GGA-PBEsol gives Mg5Se4Te (R3m) a C13 of 30.58 GPa, a C33 of 72.97 GPa, a C44 of 11.83 GPa, a ν_VRH of 0.357, a longitudinal sound speed in the polycrystalline material of 4.311 km/s and an isotropic aggregate V_S of 2.034 km/s. GGA-PBEsol gives ordered Ga0.25Al0.75As0.75Sb0.25 (#160) a C13 of 34.74 GPa, a C33 of 129.1 GPa, a C44 of 32.85 GPa, a ν_VRH of 0.264, an empirical Vickers hardness estimate of 5.565 GPa and a longitudinal sound speed in the polycrystalline material of 5.202 km/s. GGA-PBEsol gives Ga6P3As2Sb (P-4m2) a C13 of 51.41 GPa, a C33 of 114.9 GPa, a C44 of 54.96 GPa, a ν_VRH of 0.245, an empirical Vickers hardness estimate of 6.725 GPa and a longitudinal sound speed in the polycrystalline material of 5.203 km/s. GGA-PBEsol gives Ca2MgSe3 (#164) a C13 of 35.65 GPa, a C33 of 97.86 GPa, a C44 of 39.95 GPa, a ν_VRH of 0.241, a longitudinal sound speed in the polycrystalline material of 5.064 km/s and an isotropic aggregate V_S of 2.957 km/s. HSE06+D3(BJ) gives ordered InSe0.75S0.25 (#160) a C13 of 15.81 GPa, a C33 of 44.34 GPa, a C44 of 13.61 GPa and a ν_VRH of 0.263. N12 gives Rb3BrI2 (#164) a C13 of 7.37 GPa, a C33 of 14.40 GPa, a C44 of 7.71 GPa, a ν_VRH of 0.268, a longitudinal sound speed in the polycrystalline material of 2.221 km/s and an isotropic aggregate V_S of 1.251 km/s. GGA-PBEsol predicts that YAu2 (#139) has a C13 of 86.40 GPa, a C33 of 223.0 GPa, a C44 of 39.12 GPa, a ν_VRH of 0.335, a longitudinal sound speed in the polycrystalline material of 3.605 km/s and an isotropic aggregate V_S of 1.795 km/s. GGA-PBEsol gives AgAlSiS4 (#82) a C13 of 36.01 GPa, a C33 of 62.56 GPa, a C44 of 32.92 GPa, a ν_VRH of 0.266, a longitudinal sound speed in the polycrystalline material of 4.703 km/s and an isotropic aggregate V_S of 2.654 km/s. GGA-PBEsol predicts that CaAu2Al (R-3m) has a C13 of 39.91 GPa, a C33 of 54.60 GPa, a C44 of 23.30 GPa, an intraband plasma frequency ω_p (isotropic average) of 6.767 eV, a Drude ħω_p (ab-plane component) of 7.531 eV and a Drude plasma frequency for light polarized along c of 4.894 eV. GGA-PBEsol gives BaTa2O6 (P-31m) a C13 of 52.13 GPa, a C33 of 93.24 GPa, a C44 of 30.93 GPa, a ν_VRH of 0.324, a longitudinal sound speed in the polycrystalline material of 4.540 km/s and an isotropic aggregate V_S of 2.316 km/s. GGA-PBEsol predicts that ordered AlP0.25As0.75 (#115) has a C13 of 57.23 GPa, a C33 of 111.9 GPa, a C44 of 53.18 GPa, a ν_VRH of 0.271, an empirical Vickers hardness estimate of 6.202 GPa and a longitudinal sound speed in the polycrystalline material of 6.199 km/s. GGA-PBEsol predicts that TaNiCu2 (#99) has a C13 of 181.5 GPa, a C33 of 206.0 GPa, a C44 of 123.4 GPa, a ν_VRH of 0.369, a longitudinal sound speed in the polycrystalline material of 4.707 km/s and an isotropic aggregate V_S of 2.143 km/s. GGA-PBEsol gives SrAl2C2 (P-3m1) a C13 of 48.77 GPa, a C33 of 256.4 GPa, a C44 of 100.5 GPa, a ν_VRH of 0.165, a longitudinal sound speed in the polycrystalline material of 8.134 km/s and an isotropic aggregate V_S of 5.153 km/s. GGA-PBEsol predicts that Lu2GaAl2N5 (#119) has a C13 of 136.6 GPa, a C33 of 199.8 GPa, a C44 of 47.34 GPa, a ν_VRH of 0.355, a longitudinal sound speed in the polycrystalline material of 5.712 km/s and an isotropic aggregate V_S of 2.708 km/s. GGA-PBEsol predicts that RbCu3O2 (#164) has a C13 of 10.04 GPa, a C33 of 21.30 GPa, a C44 of 5.34 GPa, a ν_VRH of 0.317, a longitudinal sound speed in the polycrystalline material of 2.665 km/s and an isotropic aggregate V_S of 1.379 km/s. LDA gives CsMgSb (P4/nmm) a C13 of 15.33 GPa, a C33 of 36.68 GPa, a C44 of 8.60 GPa, a ν_VRH of 0.260, a longitudinal sound speed in the polycrystalline material of 3.090 km/s and an isotropic aggregate V_S of 1.761 km/s.